[r²SCAN] ScHf2TaCo4Sb4 in P-42m: magnetic moment per atom = 0.0 μB per atom
[r²SCAN] oxyapatite Sr10O(PO4)6: V/N = 15 Å^3/atom
[r²SCAN] hexagonal CoNiP (11-21) surface, no spin: surface formation energy = 1.9 J m-2
[r²SCAN] Co2WAl in Fm-3m: enthalpy of formation = -0.2 eV atom⁻¹